Computed values

A Zn atom (bonded to 2 Cl, and to 2 O of the surface) of intact adsorbed ZnCl2 on amorphous InGaZnO₄ surface with OH at an areal density of 6.9 nm⁻² (adsorbed at an areal density of 0.86/nm²) was studied in r2SCAN+rVV10 (remark: one small patch, and a learned potential made the glass; the surface is metastable, as it has a lower form; a bond of the surface opens), where its distance from Zn to its nearest bonded Cl neighbour equals 2.23 Å, its max. Zn-Cl bond distance equals 2.27 Å, its closest Zn–O contact distance to the surface equals 1.93 Å, its d_max(Zn–O) to the surface equals 2.11 Å and its z − z(top heavy atom of the adsorbate-free surface) equals -0.8 Å.